Calculated properties

| formula | symmetry | system | functional | remark | result |
|---|---|---|---|---|---|
| pyrite PtN2 | - | uniaxial strain ε = -1.5% along [001] | HSE06 | - | calculated energy band gap 2.50 eV |
| monoclinic MgZn2Hg3Se4Te2 | Cm, monoclinic | - | AM05 | - | average electron effective mass 0.06 m₀ |
| tetragonal CaZr2Ir2 | I4/mmm, tetragonal | under biaxial strain of +3% in the (001) plane, other dimensions fixed | LAK | - | average DOS within approximately ±0.2 eV of the Fermi level 0.761 states/eV per atom; elastic strain energy 30.17 meV per atom; ⟨σ_∥⟩ (tension positive) 6.522 GPa |
| VReS3Se | P3m1 | on the lattice of WReS3Se | rVV10 | doubtful: the cells may be in different spin or electronic states, so their differences needn't come from the stated change | average DOS within approximately ±0.2 eV of the Fermi level 0.823 states/eV per atom |
| Ga5PAs2Sb2 | R3m | - | PBEsol | - | average volume per atom 24.4 Å3/atom |
| monoclinic CdZrGeO5 | C2/c, monoclinic | - | MACE-MPA-0 (machine-learned potential) | - | formation energy -2.30 eV/atom |
| tetragonal TaRuRhAl | I-4m2, tetragonal | - | PBEsol | - | formation energy -0.69 eV/atom |
| Na2Li2SrP2 | R-3m | - | LDA | - | average volume per atom 19.7 Å3/atom |
| Ag2Cu2TiTe4 | I-42m | - | HSE06 | - | average volume per atom 27.1 Å3/atom |
| tetragonal SrMg2In2 | I4/mmm, tetragonal | - | HISS | without LO-TO splitting | highest phonon wavenumber at q = 0 (without LO–TO splitting) 289 1/cm |
| cubic HfPd2Sn | Fm-3m, cubic | at the lattice parameters of LiPd2Sn | HSE06 | - | average DOS within approximately ±0.2 eV of the Fermi level 0.269 states/eV per atom; mean Fermi speed 6.856 10⁵ m/s |
| ScInAu2O6 | P2/m | - | evGW0@r²SCAN | - | calculated energy band gap 2.41 eV |
| orthorhombic Hf6Nb2CrIn3 | Cmmm, orthorhombic | - | HSEsol | - | average volume per atom 19.9 Å3/atom |
| tetragonal AuAlTe2 | I-42d, tetragonal | - | Hartree-Fock | - | average volume per atom 32.8 Å3/atom |
| monoclinic Cu2NiSiO4 | P2/m, monoclinic | uniaxial strain ε = +0.8% along [001] | PBEsol+DMFT | - | max. long-lived d moment (PM state) 1.868 μB; largest instantaneous d-electron local moment 1.905 μB |
| orthorhombic In2Ga3AlP6 | Pmm2, orthorhombic | - | PBEsol | - | lowest zone-center optical phonon frequency (negative if imaginary) 56.69 1/cm |
| hexagonal Ti4GaSn | P-6m2, hexagonal | - | PBEsol | - | elastic stiffness c33 240.4 GPa; elastic stiffness c44 61.89 GPa; ν_VRH 0.279; polycrystalline longitudinal sound velocity 5.853 km s⁻¹; aggregate shear-wave velocity V_S 3.243 km s⁻¹; Debye temperature derived from elastic moduli 420.8 K |
| monoclinic Ir2Hg5 | C2/m, monoclinic | - | vdW-DF3-opt2 | - | formation energy 0.31 eV/atom |
| tetragonal Ca3PN3 | P4/mmm, tetragonal | at the lattice parameters of Ca3BN3 | HSEsol | - | calculated energy band gap 0.00 eV |
| Al5Sb3As2 | Cm | - | HSE06 | - | average volume per atom 26.6 Å3/atom |
| orthorhombic Mn5Pt | Cmmm, orthorhombic | - | AM05 | doubtful: the run may have ended in a false, metastable or unconverged electronic or spin state | average DOS within approximately ±0.2 eV of the Fermi level 1.677 states/eV per atom; largest local magnetic moment (spin contribution) 0.000 μB |
| PdO2 | R-3m | on the lattice of NiO2 | rVV10 | without LO-TO splitting | highest phonon wavenumber at q = 0 (without LO–TO splitting) 607 1/cm |
| tetragonal Ba2MgF6 | I4/mmm, tetragonal | biaxial ε_∥ = +1.5%, (001) plane | mBJ | - | calculated energy band gap 8.82 eV |
| tetragonal CaLaRu2Sn2 | P4mm, tetragonal | - | mBEEF | doubtful: it includes the strain energy of another functional's geometry | formation energy -0.55 eV/atom |